Computed values

1. VO2Cl (space group Pnma): r2SCAN+rVV10 calculated band gap 2.34 eV
2. hexagonal SrCdOS (space group P6_3mc): TASK calculated band gap 3.54 eV
3. tetragonal ReAlSi (space group I4mm): HSE06 calculated band gap 0.79 eV
4. orthorhombic NaGdTi2O6 (space group Cmcm): r²SCAN calculated band gap 2.63 eV